Simulation summary

We ran PBEsol (partly with r2SCAN force constants) + T-matrix and Boltzmann transport on manganese replacing carbon in 4H-SiC (4H polytype, quasi-cubic (k) C site, charge +1, 2 unpaired electrons, Mn relaxed off the site, like an interstitial beside a vacancy, no free-carrier scattering, 1e20 defects/cm³, averaged over directions) (remark: the same calculation in r2SCAN missed its lab check on dopants that give free carriers; the defect's scattering is probably a little low; leaves out scattering by the defect's spin or reorientation; from a small supercell, whose images affect the defect strongly) and found that its lattice thermal conductivity at 200 K is 235 W/(m K), its lattice thermal conductivity at 400 K is 105 W/(m K) and its lattice thermal conductivity at 600 K is 73.1 W/(m K).
We ran r2SCAN + T-matrix and Boltzmann transport on a substitutional selenium impurity at the oxygen site (SeO) in alpha-Al₂O₃ (charge +4, Se relaxed off the site, like an interstitial beside a vacancy, no free-carrier scattering, 1e20 defects/cm³, averaged over directions) (remark: this method missed its lab check on dopants that give free carriers; the defect's scattering is probably a little low) and found that its lattice thermal conductivity at 200 K is 34.9 W/(m K), its lattice thermal conductivity at 400 K is 17.9 W/(m K) and its lattice thermal conductivity at 600 K is 13.0 W/(m K).
We ran PBEsol (partly with r2SCAN force constants) + T-matrix and Boltzmann transport on the Sb vacancy in zinc-blende GaSb (charge +1, no free-carrier scattering, 1e20 defects/cm³) (remark: the same calculation in r2SCAN missed its lab check on dopants that give free carriers; the defect's scattering is probably a little low; from a small supercell, whose images affect the defect strongly; the host's gap nearly or wholly closes in this functional; a lower structure may have been missed; this charge state may not be the stable one) and found that its lattice thermal conductivity at 200 K is 10.5 W/(m K), its lattice thermal conductivity at 400 K is 6.72 W/(m K) and its lattice thermal conductivity at 600 K is 5.01 W/(m K).
We ran HSE06 (partly with r2SCAN force constants) + T-matrix and Boltzmann transport on a substitutional gold impurity at the gallium site (AuGa) in zinc-blende AsGa (neutral, 2 unpaired electrons, 1e20 defects/cm³) (remark: the same calculation in r2SCAN missed its lab check; leaves out scattering by the defect's spin or reorientation; rough, as its electronic state depends on the k-points) and found that its lattice thermal conductivity at 200 K is 21.7 W/(m K), its lattice thermal conductivity at 400 K is 13.9 W/(m K) and its lattice thermal conductivity at 600 K is 10.3 W/(m K).
When a substitutional beryllium impurity at the tin site (BeSn) in cassiterite (O₂Sn) (charge -2, Be relaxed off the site, no free-carrier scattering, 1e20 defects/cm³, averaged over directions) is calculated with PBEsol (partly with r2SCAN force constants) + T-matrix and Boltzmann transport (remark: the same calculation in r2SCAN missed its lab check on dopants that give free carriers; the defect's scattering is probably a little low), the lattice thermal conductivity at 200 K is 30.3 W/(m K), the lattice thermal conductivity at 400 K is 17.6 W/(m K) and the lattice thermal conductivity at 600 K is 12.5 W/(m K).
We ran HSE06 (partly with r2SCAN force constants) + T-matrix and Boltzmann transport on the nitrogen interstitial (Nᵢ) in bixbyite In₂O₃ [Ia3̄] (charge +3, no free-carrier scattering, 1e20 defects/cm³) (remark: the same calculation in r2SCAN missed its lab check on dopants that give free carriers; the defect's scattering is probably a little low; rough, as an atom is too loosely held to be harmonic) and found that its lattice thermal conductivity at 200 K is 14.2 W/(m K), its lattice thermal conductivity at 400 K is 7.47 W/(m K) and its lattice thermal conductivity at 600 K is 5.37 W/(m K).
When K on In's site in ZnInGaO4 [R3m] (ordered model, charge -2, no free-carrier scattering, 1e20 defects/cm³, averaged over directions) is calculated with HSE06 (partly with r2SCAN force constants) + T-matrix and Boltzmann transport (remark: the same calculation in r2SCAN missed its lab check on dopants that give free carriers; the defect's scattering is probably a little low; the real, disordered material conducts heat much less well), the lattice thermal conductivity at 200 K is 34.7 W/(m K), the lattice thermal conductivity at 400 K is 15.5 W/(m K) and the lattice thermal conductivity at 600 K is 10.0 W/(m K).
We ran HSE06 (partly with r2SCAN force constants) + T-matrix and Boltzmann transport on the nitrogen interstitial (Nᵢ) in alpha-BeO (charge -1, no free-carrier scattering, 1e20 defects/cm³, averaged over directions) (remark: the same calculation in r2SCAN missed its lab check on dopants that give free carriers; the defect's scattering is probably a little low) and found that its lattice thermal conductivity at 200 K is 227 W/(m K), its lattice thermal conductivity at 400 K is 135 W/(m K) and its lattice thermal conductivity at 600 K is 98.7 W/(m K).
We ran r2SCAN + T-matrix and Boltzmann transport on a substitutional boron impurity at the oxygen site (BO) in wurtzite OZn (charge +3, B relaxed off the site, like an interstitial beside a vacancy, no free-carrier scattering, 1e20 defects/cm³, averaged over directions) (remark: this method missed its lab check on dopants that give free carriers; the defect's scattering is probably a little low) and found that its lattice thermal conductivity at 200 K is 23.9 W/(m K), its lattice thermal conductivity at 400 K is 14.9 W/(m K) and its lattice thermal conductivity at 600 K is 11.0 W/(m K).